Computed values

At the r2SCAN+rVV10 level, Ca2MnTe3 (Cmcm) shows a formation energy of -1.39 eV/atom.

According to r2SCAN+rVV10, K2Pb3I8 (C2/m, monoclinic) has a volume of 46.4 Å³/atom.